According to PBE+U, Bi2SbFe3O9 (space group C2/m) has an enthalpy of formation of -1.67 eV/atom.
At the rVV10 level, WMo₃Se₈ (space group P6̄m2, #187) shows an enthalpy of formation of -0.56 eV/atom.